Calculated properties

PET-OMat-S (machine-learned potential) run on CdTiCl₆, hafnium substituting for titanium (HfTi) in a sheet, 1-in-4 replacement finished: substitution energy = -1.68 eV
DFT (r2SCAN) run on AlB2-type YB₂, lanthanum substituting for yttrium (LaY), 1-in-8 replacement finished: substitution energy = 1.67 eV